PBEsol (partly with r2SCAN force constants) + T-matrix and Boltzmann transport run on monoclinic HfO2, Er_{Hf} defect, defects of charge -1 at 1 x 10^20 /cm^3, no scattering by free electrons or holes, axis convention c > b > a (remark: the same calculation in r2SCAN missed its lab check on dopants that give free carriers; the defect's scattering is probably a little low; the host's anharmonic force constants fit less well than usual) finished: lattice thermal conductivity along the a axis at 300 K = 12.7 W/mK, lattice thermal conductivity along the b axis at 300 K = 14.6 W/mK, lattice contribution to the thermal conductivity normal to both the a and b axes at 300 K = 10.9 W/mK
HSE06//r2SCAN+rVV10 run on initially bare InP(110), after adsorbing 16.3 O per nm², reaction H2O(g) → O(surface) + H2(g), 1.47 nm² cell (remark: r2SCAN+rVV10 missed its lab check on metals; a rebuilt layer, which a real surface needn't reach) finished: mean energy of reaction for building up this coverage from zero = -0.32 eV
r2SCAN run on amorphous In2O3, O atom (bonded to 4 In; 3.41 Å from the defect) at an O vacancy with one H 2.5 Å away (charge -1; as H on metal; the missing O was bonded to 3 In; the metals nearest to the vacant site are In at 1.7 Å, In at 2.0 Å, In at 2.5 Å, In at 3.3 Å and In at 4.0 Å) (remark: such values missed their lab check; a learned potential made the glass; it may ionize in a larger cell; metals trap two of the electrons, and in HSE06 such forms are almost never as stable as charge +1) finished: oxygen-17 quadrupolar coupling C_Q = -1.41 MHz, EFG tensor asymmetry = 0.81
PBEsol on r2SCAN geometries run on NbN (space group #187), vacancy-mediated migration of palladium, substitutional on the N site, paired with a N vacancy, chemical potentials limited by the elemental phases or spontaneous vacancy formation, competing compounds neglected (remark: the same calculation in r2SCAN missed its lab check; an upper bound; diffusion in real samples may be far faster) finished: Nb-rich activation energy for diffusion via equilibrium vacancies = 4.23 eV, N-rich activation energy for diffusion via equilibrium vacancies = 6.89 eV
PBEsol run on β-Si3N4(10-10) with 4.5 NH2/nm² and 4.5 NH/nm², band of the Si-N stretch of NH2 bonded to Si (mixed with the motion of the slab's own bonds; 6 modes per cell) at the reacting site before the step N-H* + HfCl4 → N-HfCl3* + HCl, cell area 1.3 nm² finished: average bond length for the stretching mode = 1.738 Å
HSE06 on r2SCAN geometries run on a-InGaZnO (In:Ga:Zn = 3:1:2), Zn atom (bonded to 4 O; 3.46 Å from the defect) at interstitial H (charge -1; as a hydroxyl; nearest metals Ga at 2.3 Å, Zn at 2.5 Å, In at 2.6 Å, In at 2.8 Å and Zn at 2.8 Å) (remark: such values missed their lab check; a learned potential made the glass; it may ionize in a larger cell; metals trap two of the electrons, and in HSE06 such forms are almost never as stable as charge +1) finished: ⁶⁷Zn C_Q = 12.7 MHz
DD-r2SCAN run on GaAs, nearest-neighbor V_{Ga}–Sn_{Ga} pair, overall spin moment 2 μB when the defect charge is 0, 1 μB when it is -1 (remark: such values missed their lab check) finished: E(q = 0, R_eq of q = -1) − E(q = 0, R_eq of q = 0) = 0.12 eV, mean number of phonons emitted (Huang–Rhys factor) on relaxing in charge state 0 from the charge -1 geometry = 11, ħω_eff, charge state q = 0, along the 0/-1 configuration coordinate = 9 meV, E(q = -1, R_eq of q = 0) − E(q = -1, R_eq of q = -1) = 0.13 eV, mean number of phonons emitted (Huang–Rhys factor) on relaxing in charge state -1 from the charge 0 geometry = 9.8, ħω_eff, charge state q = -1, along the 0/-1 configuration coordinate = 12 meV
r2SCAN run on amorphous indium-zinc oxide (5:1 In:Zn), O atom (bonded to 3 In; to 4 In without the defect; 2.99 Å from the defect) at two interstitial H from a split H2 (charge 0; as one H on metal and a hydroxyl; the metals nearest to either H are In at 1.8 Å, Zn at 2.3 Å, In at 2.6 Å, In at 2.8 Å and In at 3.2 Å) (remark: such values missed their lab check; a learned potential made the glass) finished: oxygen-17 quadrupolar coupling C_Q = 1.91 MHz, EFG tensor asymmetry = 0.71